Computed values

r2SCAN+rVV10 run on uranium diantimonide (P4/nmm) finished: avg. Bader vol. (U) = 22.4 Å3, avg. Bader vol. (Sb) = 29.9 Å3
r2SCAN run on sodium radium hydride (NaRaH3) (Pm-3m) finished: distance to the convex hull = 0.0 meV atom⁻¹, atomisation energy per atom = 2.35 eV per atom, volumetric mass density = 5.13 g/cm3, formation enthalpy with spin-orbit coupling = -0.437 eV per atom
HSE06 run on CsNaLiP (R3m) finished: computed bandgap = 0.73 eV
r2SCAN run on chromium iron germanide (Cr2Fe3Ge2) (R3m) finished: real part ε_1 of the complex permittivity for 633 nm light = 2.5, absorptive part ε_2 of the complex permittivity for 633 nm light = 25